Calculated properties

hafnium titanium carbide Hf$_6$TiC$_7$ (R-3m), neutral C$_{i}$, 42-atom supercell by r2SCAN+SOC → density of states within about 0.4 eV of the Fermi level 0.152 states/eV per atom
TaNbNi$_2$Al$_4$ intermetallic (Cm), Zr$_{Ta}$, 1 out of 4 by r2SCAN → substitution energy -0.83 eV
gallium aluminum arsenide Ga$_4$Al$_3$As$_7$ (C2), neutral V$_{Al}$ (site 2 of 2), 56-atom host supercell, chemical potentials taken from the elemental phases by PBEsol (remark: doubtful) → defect formation energy 3.61 eV
iron hafnium silicide Fe$_2$Hf$_3$Si$_4$ (C2/m), neutral Fe$_{Si}$ (next to 1 Fe and 2 Si), 36-atom supercell by r2SCAN (remark: doubtful: the cells may be in different spin or electronic states, so their differences needn't come from the stated change) → density of states within about 0.4 eV of the Fermi level 0.465 states/eV per atom, net spin moment of the cell 3.592 μB
ScPd$_2$In$_7$ intermetallic (I4/mmm), (100) slab, 6.8 Å thick layer by r2SCAN → surface energy 0.86 J/m²
Mo3Se3I (R-3), neutral I vacancy, 28-atom cell, from the pure elements by PET-MAD-S 1.6 (machine-learned potential) → defect formation energy 2.54 eV
luzonite (Cu$_3$AsS$_4$), Te$_{As}$, 1 out of 5 by PET-OMat-S (machine-learned potential) → substitution energy 1.01 eV
cobalt lead silicide Co$_{11}$PbSi$_4$ (Pm-3m) by r2SCAN (remark: doubtful: the cell and its end members may not have kept one structure) → energy of mixing from Co11Si5 and Co11Pb5 in the Pm-3m structure 111.4 meV/atom